Simulation summary

crystal	symmetry	method	volume [Å3/atom]
MoWSe4	P-3m1	GFN1-xTB (tight binding)	19.3
Al8N5P3	P3m1	PBE	13.9